According to PBE0-D3(BJ)//ωB97X-D3(BJ), the gas-phase dissociative ionization e⁻ + AlH(SMe) → AlH⁺ + SMe + 2 e⁻ (remark: not checked against measurements) has a thermodynamic threshold (T = 0 K) of 10.64 eV. According to r²SCAN-D4//ωB97X-D3(BJ), the gas-phase dissociative ionization e⁻ + CF3CH=CF2 → CF3CHCF⁺ (rearranged) + F + 2 e⁻ (parent molecule: 1,1,3,3,3-pentafluoropropene) has a thermodynamic threshold (T = 0 K) of 12.24 eV. According to ωB97M-V//ωB97X-D3(BJ), the gas-phase ion-pair formation e⁻ + SeMe(SiH3) → SeMe⁻ + SiH3⁺ + e⁻ (remark: not checked against measurements) has a thermodynamic threshold (T = 0 K) of 9.43 eV. According to PBE0-D3(BJ)//ωB97X-D3(BJ), the gas-phase ion-pair formation e⁻ + TiCp(NMe2)3 → Ti(NMe2)3⁺ + Cp⁻ + e⁻ (remark: not checked against measurements) has a thermodynamic threshold (T = 0 K) of 7.14 eV.